formula, symmetry, case, functional, remark, result
(100)-oriented PtTiSiGe surface, "Pmn2₁, orthorhombic", 5.5 Å thick layer, GGA-PBE, -, average nearest-neighbor distance 2.492 Å; z_max − z_min of the slab's atomic positions 3.647 Å; minimum distance between any two atoms 2.349 Å
(010)-oriented Zn₂CdMgO₄ surface, "Amm2, orthorhombic", 12.0 Å thick layer, GGA-PBE, -, average nearest-neighbor distance 1.960 Å; z_max − z_min of the slab's atomic positions 10.86 Å; minimum distance between any two atoms 1.896 Å
HfZrN2, C2/m, "(010) surface, 8.1 Å film", GGA-PBE, -, average nearest-neighbor distance 2.178 Å; z_max − z_min of the slab's atomic positions 6.268 Å; minimum distance between any two atoms 2.136 Å
(112̄0)-oriented SnPbSSe surface, "R3m, rhombohedral", 6.4 Å thick layer, GGA-PBE, -, average nearest-neighbor distance 2.652 Å; z_max − z_min of the slab's atomic positions 4.189 Å; minimum distance between any two atoms 2.538 Å
TeSe, C2, "(100) surface, 11.1 Å film", GGA-PBEsol, -, average nearest-neighbor distance 2.700 Å; z_max − z_min of the slab's atomic positions 9.074 Å; minimum distance between any two atoms 2.633 Å
HgZn2Te3, P3m1, "(11-20) surface, 6.6 Å film", GGA-PBEsol, -, average nearest-neighbor distance 2.624 Å; z_max − z_min of the slab's atomic positions 5.080 Å; minimum distance between any two atoms 2.576 Å
ZrVMnOs, F-43m, "(110) surface, 8.8 Å film", GGA-PBE, doubtful, average nearest-neighbor distance 2.490 Å; z_max − z_min of the slab's atomic positions 7.123 Å; minimum distance between any two atoms 2.396 Å
MoTiN₂, -, "(101̄0)-oriented film, approximately 7 Å thick, with C on the outermost N sites", GGA-PBEsol, -, average nearest-neighbor distance 2.071 Å; thickness excluding van der Waals radii 6.172 Å; substituent–host NN distance in the slab 2.032 Å